Q: What does r²SCAN give for Br substituting for At (Br_At) in FrAt (Pm3̄m, no. 221) (site fraction 1/16)?
A: The substitution energy is -0.45 eV.

Task: estimate the DFT-LDA result for Cu substituting for Cd (Cu_Cd) in CdZn₃O₄ (Pmn2₁, no. 31) (site fraction 1/4) (remark: doubtful: it includes the strain energy of another functional's geometry).
Answer: substitution energy 1.98 eV

Task: estimate the HSE06+D3(BJ) result for Sb substituting for S (site 2 of 4) in In3Ga5Se4S4 (P1) (1 in 8) (remark: doubtful: it includes the strain energy of another functional's geometry).
Answer: substitution energy 2.77 eV

Q: What does HSE give for Br substituting for P (Br_P) in ordered chalcopyrite ZnSnP₂ (site fraction 1/16) (remark: doubtful: this method may have relaxed the cell to another structure than the given one)?
A: The substitution energy is 1.08 eV.

Q: What does N12 give for Te substituting for As (Te_As) in In₅GaAsSb₅ (P3m1, no. 156) (site fraction 1/4) (remark: doubtful: it includes the strain energy of another functional's geometry)?
A: The substitution energy is -0.08 eV.

Q: What does r2SCAN+SOC give for Hf substituting for Zr (Hf_Zr) in ScZrRuFe (F4̄3m, no. 216) (site fraction 1/8)?
A: The substitution energy is -0.20 eV.

Q: What does GGA-PBEsol give for Ge substituting for Ga (site 2 of 2) in In4Ga3Sb7 (I-4m2) (1 in 6)?
A: The substitution energy is 0.85 eV.

Q: What does GGA-PBEsol give for S substituting for Se (S_Se) (site 2 of 3) in SnPSe₃ (P2₁/c, no. 14) (site fraction 1/24)?
A: The substitution energy is -0.20 eV.

Task: estimate the DFT-LDA result for Al substituting for Ge (Al_Ge) in A15 Cr₃Ge (site fraction 1/8).
Answer: substitution energy 0.24 eV

Task: estimate the r²SCAN result for Pb substituting for Ga (Pb_Ga) in Ba₃Ga₂Ge₂ (Immm, no. 71) (site fraction 1/10).
Answer: substitution energy 0.27 eV

Task: estimate the vdW-DF2 result for Pd substituting for Cu (Pd_Cu) in stannite-type Cu₂HgSnSe₄ (site fraction 1/8) (remark: doubtful: it includes the strain energy of another functional's geometry).
Answer: substitution energy 0.66 eV

Task: estimate the GGA-PBEsol result for Mg substituting for Ti (Mg_Ti) (next to 12 Co, 2 Ta and 2 Ti) in Ti₂TaMoCo₈ (Pmm2, no. 25) (site fraction 1/4).
Answer: substitution energy 1.15 eV

Task: estimate the GGA-PBEsol result for Pd substituting for Co (Pd_Co) in gamma′-TiCo₃ (site fraction 1/24) (remark: doubtful).
Answer: substitution energy -0.25 eV

Q: What does r2SCAN+D3(BJ) give for In substituting for Zn (In_Zn) in KZnSb (P6̄m2, no. 187) (site fraction 1/8)?
A: The substitution energy is 0.78 eV.

Task: estimate the r²SCAN result for Mn substituting for Ru (Mn_Ru) in MgRuAs (P4/nmm, no. 129) (site fraction 1/8).
Answer: substitution energy 0.20 eV

Task: estimate the BEEF-vdW result for Si substituting for Ga (site 3 of 4) in InGa4N5 (Cm) (1 in 12) (remark: doubtful: it includes the strain energy of another functional's geometry).
Answer: substitution energy -0.46 eV

Q: What does GGA-PBEsol give for N substituting for S (N_S) (site 1 of 3) in a sheet of TaWS₃Se (site fraction 1/18)?
A: The substitution energy is 1.43 eV.

Task: estimate the GGA-PBEsol result for Cu substituting for Ag (Cu_Ag) in AuAg₂ (I4/mmm, no. 139) (site fraction 1/18).
Answer: substitution energy 0.29 eV

Task: estimate the BEEF-vdW result for Pt substituting for Mo (Pt_Mo) in La₂MoO₆ (I4₁/acd, no. 142) (site fraction 1/4) (remark: doubtful: it includes the strain energy of another functional's geometry).
Answer: substitution energy 9.47 eV

Task: estimate the PET-OMat-S (machine-learned potential) result for Ag substituting for Pt (Ag_Pt) in Sr₅Pt₂Sn (Fmmm, no. 69) (site fraction 1/8).
Answer: substitution energy 1.29 eV

Q: What does PET-OMAD-S+D3(BJ) (machine-learned potential) give for Sn substituting for Bi in Ba2BiNbO6 (C2/m) (1 in 4)?
A: The substitution energy is -0.89 eV.

Q: What does GGA-PBEsol give for Cd substituting for Cu (site 1 of 2) in Ti8MnCu3 (P4/mmm) (1 in 12)?
A: The substitution energy is 0.54 eV.

Task: estimate the PET-OMat-S (machine-learned potential) result for Al substituting for In (Al_In) in HfAuIn (P6̄m2, no. 187) (site fraction 1/12).
Answer: substitution energy -0.78 eV

Q: What does r²SCAN give for Y substituting for La (Y_La) (next to 1 Bi, 3 Sb and 2 Te) in La₆BiSb₃Te₂ (P1̄, no. 2) (site fraction 1/18)?
A: The substitution energy is 0.47 eV.

Task: estimate the BEEF-vdW result for Rh substituting for Co in YCo2AlC (Cmcm) (1 in 12) (remark: doubtful: it includes the strain energy of another functional's geometry).
Answer: substitution energy -0.60 eV

Q: What does MS1 give for W substituting for Ta in La2TaIr3Si4 (P-4m2) (1 in 4) (remark: doubtful: it includes the strain energy of another functional's geometry)?
A: The substitution energy is 0.82 eV.

Q: What does HSE give for Cd substituting for Al (Cd_Al) in β-Al₂TiO₅ (Cmcm, no. 63) (site fraction 1/12) (remark: doubtful: it includes the strain energy of another functional's geometry)?
A: The substitution energy is 8.49 eV.

Task: estimate the AM05 result for As substituting for Ge (As_Ge) in Au₃Cu₂Ge (P4/mmm, no. 123) (site fraction 1/4) (remark: doubtful: it includes the strain energy of another functional's geometry).
Answer: substitution energy 0.28 eV

Q: What does r²SCAN give for Ni substituting for Ge (Ni_Ge) in ilmenite-type ZnGeO₃ (site fraction 1/8)?
A: The substitution energy is 2.80 eV.

Q: What does mBEEF give for Zr substituting for In (Zr_In) in Nb₃In (Pm3̄n, no. 223) (site fraction 1/8) (remark: doubtful: it includes the strain energy of another functional's geometry)?
A: The substitution energy is 0.04 eV.

Q: What does SOGGA give for Ti substituting for Sc (Ti_Sc) (site 3 of 3) in Sc₅ZrRu₆ (C2/m, no. 12) (site fraction 1/10) (remark: doubtful: it includes the strain energy of another functional's geometry)?
A: The substitution energy is -0.54 eV.

Task: estimate the HSE result for Cu substituting for Al (next to 4 Al and 8 Ni) in Ni5Al3 (Cmmm) (1 in 12) (remark: doubtful: it includes the strain energy of another functional's geometry).
Answer: substitution energy 1.37 eV